{"compound": "Cu", "space_group": "Fm3̄m, no. 225", "system": "O atom adsorption on the (111) surface, surface: vicinal (557) (no reconstruction), step: type A (close-packed, square microfacet), terrace width: 12.4 Å, coverage: 1 O per 7.6 Å of step, site: terrace-center fcc, coordination: 3 terrace Cu", "method": "PBEsol", "remark": "converged only to about 0.04 eV", "change in work function (Φ − Φ_clean) [eV]": 0.21}
{"compound": "Ru", "space_group": "P63/mmc", "system": "solute Mo on the (0001) surface, unreconstructed, with the A step (close-packed, with a square microfacet), on the vicinal (01-19) surface with terraces 10.5 Å wide on average, between A and B steps in turn, one Mo per 8.1 Å of step, with Mo in place of a top-layer Ru atom in the terrace's middle", "method": "PBEsol", "remark": "converged only to about 0.04 eV", "change in work function (Φ − Φ_clean) [eV]": -0.01}